Computed values

Q: What does r²SCAN+rVV10 give for a neutral Al-on-As antisite (site 1 of 4) in GaAl6As7 [I-4m2] (28-atom cell, from the pure elements) (remark: doubtful: it includes the strain energy of another functional's geometry)?
A: The formation enthalpy is 3.41 eV.

Task: estimate the DFT (r2SCAN) result for a neutral rhenium-on-tungsten antisite in W₂ReO₉ [Cmmm, No. 65] (24-atom simulation cell, with respect to the elemental phases) (remark: doubtful: two programs disagree under PBEsol).
Answer: formation enthalpy 2.75 eV

Task: estimate the MACE-MPA-0 (machine-learned potential) result for a neutral oxygen monovacancy (next to 2 Ge and 1 Si) in ordered Ge₀.₅Si₀.₅O₂ [I4₁md, No. 109] (48-atom simulation cell, with respect to the elemental phases).
Answer: formation enthalpy 5.01 eV

Task: estimate the r²SCAN+rVV10 result for a neutral iron monovacancy in Fe₃Ir [R3̄m, No. 166] (Fe-rich environment, 32 atoms per supercell).
Answer: formation enthalpy 2.25 eV